bare (0001) β-Si3N4, surface N atom (bonded to 2 Si, and to Hf of the adsorbate; 0.3 Å below the adsorbate-free surface's top heavy atom) beside the adsorbed product of the step Hf(NEtMe)4 → Hf(NEtMe)3* + NEtMe*, coverage 0.67 per nm² / PBEsol ΔSCF on r2SCAN+rVV10 geometries (remark: its lab check passed, but had no case like this; the surface is metastable, as it has a lower form; the product may have lower forms) / N 1s core-level binding energy (CLBE, from the surface's pre-adsorption vacuum level, aligned to one measured peak): 403.10 eV / ΔBE(N 1s) vs. the substrate peak: 0.28 eV
low-cristobalite SiO2 (101) facet terminated by single silanols at 4.9/nm², N atom (in C9H24N3Zr; bonded to 2 C and Zr; one of 3 alike) of the adsorbed product of the step O-H* + Zr(NEtMe)4 → O-Zr(NEtMe)3* + HNEtMe, coverage 0.61 per nm² / PBEsol ΔSCF on r2SCAN+rVV10 geometries (remark: its lab check passed, but had no case like this; the product may have lower forms) / N 1s core-level binding energy (CLBE, from the surface's pre-adsorption vacuum level, aligned to one measured peak): 403.11 eV